Computed values

When ordered PbHg$_2$Se$_{1.5}$S$_{1.5}$ (P1) (+3% biaxial strain in the (001) plane) is calculated with BEEF-vdW (remark: doubtful: it relaxed to a cell whose proportions differ from the given one's by over 8%), the strain energy per atom is 1.344 meV per atom and the ⟨σ$_∥$⟩ (tension positive) is 0.188 GPa.

We ran r2SCAN on AlBN$_2$ (P-4m2) (at 2.5 GPa) and found that its volume per atom is 8 Å^3/atom.

When Mo2Ru3Cu2Rh (Amm2) is calculated with LDA (remark: doubtful: it includes the strain energy of another functional's geometry), the ΔE$_f$ is 0.1 eV/atom.

We ran optB88-vdW on Ti$_2$HfSb (P4/mmm) (remark: without LO-TO splitting) and found that its highest optical phonon frequency at Γ is 211 cm^-1.